First-principles data

When 1.3×10²¹ cm⁻³ Pb-doped SiC (polytype 4H, P63mc, C-site dopant fraction 2.78%) (periodic neutral impurity centers of 3m symmetry, hexagonal site with a first shell of 4 Si, pristine r2SCAN lattice vectors, non-SOC calculation) is calculated with TASK on r2SCAN geometries (remark: not checked against measurements; another form is close in energy, and other methods may prefer it), the number of free carriers per dopant atom in the host bands is 0.00.